{"compound": "CdInAlO4", "space_group": "Imma", "system": "+4.5% biaxial strain in the (001) plane", "method": "PBE", "average volume per atom [Å³ per atom]": 12.9}